compound & case & theory & remark & mean nearest-neighbor distance of W [Å] & shortest nearest-neighbor distance of W [Å] & longest nearest-neighbor distance of W [Å] & displacement of W from the lattice site [Å] & magnetic moment per dopant [μB] & mean nearest-neighbor distance of the replaced atom in the undoped host [Å] \\
\hline
β-Ga$_{2}$O$_{3}$:W (C2/m) with [W] = 3.2×10²¹ cm⁻³ (8.33% of the Ga sites) & periodic array of neutral dopants, site beside 6 O, at the undoped r2SCAN lattice, site symmetry m & r²SCAN & not checked against measurements & 2.092 & 2.058 & 2.127 & 0.02 & 2.95 & 1.998 \\